{"formula": "ordered Mg0.5Zn0.5Al2O4", "sg": "F-43m", "xc": "PBE+D3(BJ)", "m_e* [m_0]": 0.37}
{"formula": "Hg2As3I", "sg": "C2/c", "xc": "DFT (PBEsol)", "m_e* [m_0]": 0.13}
{"formula": "LaY2ScO6", "sg": "R3", "xc": "PW91", "m_e* [m_0]": 0.99}
{"formula": "ZrHfTiGeO8", "sg": "Pm", "xc": "DFT (PBEsol)", "m_e* [m_0]": 1.56}
{"formula": "CsNaPdI2Br4", "sg": "I-4m2", "xc": "TPSS", "m_e* [m_0]": 0.17}
{"formula": "ordered CuBr0.25Cl0.75", "sg": "P-43m", "xc": "DFT-LDA", "m_e* [m_0]": 0.23}
{"formula": "Y6Sc4InGaN12", "sg": "C2/m", "xc": "optB88-vdW", "m_e* [m_0]": 0.26}
{"formula": "CaMgTe4", "sg": "P2_1/c", "xc": "DFT (PBE)", "remark": "doubtful", "m_e* [m_0]": 0.76}
{"formula": "Tl3Al3Se5Te", "sg": "Cm", "xc": "revPBE+D3(BJ)", "m_e* [m_0]": 0.14}
{"formula": "Na4Ag4Se2TeS", "sg": "I4mm", "xc": "PW91", "remark": "doubtful: the gap is so narrow that the bands may be inverted", "m_e* [m_0]": 0.07}
{"formula": "Na4Ta2NbBiO12", "sg": "I4/mmm", "xc": "DFT (PBE)", "m_e* [m_0]": 0.41}
{"formula": "InGaAlAs3", "sg": "Imm2", "xc": "DFT (PBEsol)", "m_e* [m_0]": 0.04}
{"formula": "ordered Mg0.25Zn0.625Cd0.125O", "sg": "Pm", "xc": "DFT (r2SCAN)", "m_e* [m_0]": 0.23}
{"formula": "Hf2SnSiO8", "sg": "I-4m2", "xc": "DFT (PBEsol)", "m_e* [m_0]": 0.54}
{"formula": "Cs2AgAuI3Cl3", "sg": "Fmm2", "xc": "DFT (PBE)", "m_e* [m_0]": 0.56}
{"formula": "ordered Hf0.5Zr0.25Ti0.25O2", "sg": "C222", "xc": "PBEsol+U", "m_e* [m_0]": 0.84}